Calculated properties

SiSn (P6₃mc); DFT (PBE) (remark: doubtful: it includes the strain energy of another functional's geometry); E − E(Pmma) -254.6 meV per atom
zinc-blende SiGe (F-43m); DFT (PBE); E − E(Pmma) 12.94 meV per atom